First-principles data

- orthorhombic InBPSb (space group Pmm2): MACE-MPA-0 (machine-learned potential) volume 21 Å³/atom
- monoclinic TaMoCo3Ni3 (space group Pm), biaxial ε∥ = -1.5%, (001) plane: PBE volume 12 Å³/atom